DFT results

TlHo2(AsO4)3 (Fddd) by r²SCAN+rVV10 -> m_e* 0.55 mₑ
ordered Mg2.8125Cd0.1875N2 (R3) by r²SCAN, without spin-orbit coupling, over all directions -> m_e* 0.21 mₑ
ordered Ga0.25Al0.75N (Cm) by r²SCAN+rVV10 -> m_e* 0.29 mₑ
RbAcS2 (R-3m) by r²SCAN+rVV10, without spin-orbit coupling, over all directions -> m_e* 0.59 mₑ
zinc silicon nitride (P3m1) by r²SCAN, without spin-orbit coupling, over all directions -> m_e* 0.32 mₑ
Ga4Al2O9 (C2/m), carriers: electrons by HSE06 with spin-orbit coupling where it matters, over all directions -> m_e* 0.41 mₑ
CsZr2(AsO4)3 (R-3c) by r²SCAN+rVV10 -> m_e* 2.35 mₑ
AsS3 (I2_13) by r²SCAN+rVV10, without spin-orbit coupling, over all directions -> m_e* 2.08 mₑ
GeAs2O7 (Pnn2) by r²SCAN+rVV10 -> m_e* 0.41 mₑ
BaPr2Sc2O7 (P4_2/mnm) by r²SCAN+rVV10 -> m_e* 0.83 mₑ
LiZnSnSbO6 (Pnn2) by r²SCAN+rVV10 -> m_e* 0.32 mₑ
Sr3ONF (Pnma) by r²SCAN, without spin-orbit coupling, over all directions -> m_e* 0.57 mₑ
Li3TlF6 (P2_1/c) by r²SCAN+rVV10 -> m_e* 0.92 mₑ
LiAlSi2N4 (Pc) by r²SCAN -> m_e* 0.43 mₑ
zinc diphosphate (C2/c), carriers: electrons by HSE06 with spin-orbit coupling where it matters, over all directions -> m_e* 0.45 mₑ
Zn8Ge6IrNbO24 (P-1) by r²SCAN, without spin-orbit coupling, over all directions -> m_e* 0.39 mₑ
Na3Pr2YO6 (C2/c) by r²SCAN+rVV10 -> m_e* 1.02 mₑ
barium pyroarsenate (P-1) by HSE06 with spin-orbit coupling where it matters, over all directions -> m_e* 0.49 mₑ
BeGeN2 (Pna21) by HSE06 with spin-orbit coupling where it matters, over all directions -> m_e* 0.38 mₑ
Na2BeSiSe4 (I-4) by r²SCAN, without spin-orbit coupling, over all directions -> m_e* 0.54 mₑ
Sn(SO4)F2 (P2_1/c) by r²SCAN+rVV10 -> m_e* 0.73 mₑ
Rb2K2Bi2Si2O7(CO3)2 (C2) by r²SCAN, without spin-orbit coupling, over all directions -> m_e* 0.99 mₑ
ZrMo2O8 (Pmn21) by HSE06 with spin-orbit coupling where it matters, over all directions -> m_e* 0.99 mₑ
Li3Zn2Be2Al3S10 (P2_1) by r²SCAN, without spin-orbit coupling, over all directions -> m_e* 0.43 mₑ